Simulation summary

At the LAK level, C2 S5 Se1 Tl4 (C2) (remark: doubtful: it includes the strain energy of another functional's geometry) shows a mixing enthalpy with respect to C2/c Tl2CS3 and C2/c Tl2CSe3 of -1.362 meV/atom.
According to DFT (LDA), C1 S1 Se2 Tl2 (Cc) (remark: doubtful: it includes the strain energy of another functional's geometry) has a mixing enthalpy with respect to C2/c Tl2CS3 and C2/c Tl2CSe3 of -3.616 meV/atom.